Simulation summary

| Crystal | Symmetry | Case | Theory | Remark | Result | experiment |
|---|---|---|---|---|---|---|
| SrPb2SnTe4 | P4/mmm | neutral Sn-on-Te antisite (next to 2 Pb and 4 Sn), 32-atom cell, from the pure elements | HSE06 | doubtful: it includes the strain energy of another functional's geometry | defect formation enthalpy ΔH_f 2.13 eV | - |
| Au4Al | #65 | - | HSE06 | - | computed energy gap 0.00 eV | Au4Al (cubic): band gap 0 eV (metallic, no gap) |
| AgAuLiPO4 | I-4 | - | MACE-MPA-0 (machine-learned potential) | - | cell volume per atom 13.0 Å3/atom | - |
| HfZr2Ru3 (10-10) | #164 | t_film = 7.9 Å | r2SCAN | - | density of states within about 0.2 eV of the Fermi energy 0.547 states/eV per atom | - |
| L12 TaCo3 | - | substitutional Re on the Ta site, 1/8 substitution | LDA | - | density of states within about 0.4 eV of the Fermi energy 1.034 states/eV per atom | - |
| Au4Ag3Bi | Pmma | - | SCAN+rVV10 | doubtful | density of states within about 0.4 eV of the Fermi energy 0.267 states/eV per atom | - |
| Sb2SSe2 | #166 | sheet, 2-layer | HSE06+D3 | - | energy of cleavage 0.24 J/m^2 | - |
| Mg3Cd3STe5 | #156 | neutral vacancy on the Te sublattice (site 3 of 5), 48-atom supercell | HSE06 | - | computed largest gap near E_F 1.565 eV; computed occupied-unoccupied gap 1.565 eV | - |
| CaNb2Ir2 | #139 | substitutional Pd on the Ir site, 1/10 substitution | TM | - | density of states within about 0.4 eV of the Fermi energy 0.567 states/eV per atom | - |
| Cs6AgAuO2 | #187 | - | vdW-DF-cx | - | energy relative to the composition-weighted average of Cs3AuO and Cs3AgO in their P63/mmc forms 1.598 meV per atom | - |
| CdSnAsSb | Cc | - | HISS | - | computed largest gap near E_F 0.524 eV; computed occupied-unoccupied gap 0.524 eV | - |
| PtAu3 | - | (11-20) film, ~7 Å thick ({110} of the parent cubic lattice), outermost Au replaced by Pd | vdW-DF3-opt1 | - | computed energy gap 0.00 eV | - |
| LaPt | #225 | - | r2SCAN | - | density of states within about 0.2 eV of the Fermi energy 0.513 states/eV per atom; average v_F 7.150 10⁵ m/s | - |
| WRuB4 (11-20) | #187 | t_film = 8.7 Å | r2SCAN | - | density of states within about 0.2 eV of the Fermi energy 0.396 states/eV per atom | - |
| HfV2Ga4 (101) | #139 | t_film = 4.0 Å | PET-OMAD-S (machine-learned potential) | - | surface energy σ 1.49 J/m^2 | - |
| Mg3Ag2Ga9 (100) | #12 | t_film = 12.0 Å | HSE06 | doubtful | density of states within about 0.2 eV of the Fermi energy 0.289 states/eV per atom | - |